First-principles data

PET-OMAD-S (machine-learned potential) gives barium metatantalate (BaTa2O6) in C2/m (remark: without LO-TO splitting) a highest zone-center phonon of 831 cm⁻¹.
vdW-DF2 predicts that gold(II) fluoride (AuF2) in Cmce (+2% axial strain in the [001] direction) (remark: doubtful: the differences between the cells may be largely numerical noise or rounding; without LO-TO splitting) has a highest zone-center phonon of 428 cm⁻¹.
r2SCAN predicts that Cd3Pt4Al in I4/mmm (remark: without LO-TO splitting) has a highest zone-center phonon of 249 cm⁻¹.
r2SCAN gives disodium hexafluorotitanate (Na2TiF6) in P-62m (remark: without LO-TO splitting) a highest zone-center phonon of 519 cm⁻¹.